Calculated properties

DFT-HSE06 run on α-quartz silica, H interstitial next to a F substitutional on O, charge +1, spin 1/2, about C1 symmetry, nucleus: O with 2 Si at 1.59 to 1.64 Å, 2.34 Å from the atom with the most spin (remark: this charge is never the stable one) finished: isotropic ¹⁷O hyperfine coupling a = -11.1 MHz, axial ¹⁷O hyperfine coupling b (A∥ = a + 2b) = -10.2 MHz, quadrupole coupling eQVzz/h of ¹⁷O = -5.23 MHz, field-gradient asymmetry η = 0.33, net spin on the atom (in its Voronoi cell) = 0.052 electrons, net s spin on the atom (in its PAW sphere) = 0.002 electrons
PBEsol on HSE06 geometries run on monoclinic HfO2 (space group P21/c), F on O's site next to interstitial N, charge +1, spin 1/2, on the O site with 3 Hf at a mean 2.08 Å, about C1 symmetry, nucleus: O with 4 Hf at 2.13 to 2.27 Å, 2.77 Å from the atom with the most spin (remark: this charge is never the stable one) finished: isotropic ¹⁷O hyperfine coupling a = -13.6 MHz, axial ¹⁷O hyperfine coupling b (A∥ = a + 2b) = -5.21 MHz, quadrupole coupling eQVzz/h of ¹⁷O = -0.83 MHz, net spin on the atom (in its Voronoi cell) = 0.034 electrons